DFT (PBE) run on SnBi in I-4m2, +1.2% biaxial strain in the (100) plane finished: density of states within about 0.2 eV of the Fermi level = 0.578 states/eV per atom, mean Fermi velocity = 10.38 10⁵ m/s, energy relative to the unstrained cell = 1.869 meV/atom, mean in-plane stress, positive in tension = 0.456 GPa
r2SCAN+rVV10 run on NbTi2Se6 in C2/m finished: density of states within about 0.2 eV of the Fermi level = 0.410 states/eV per atom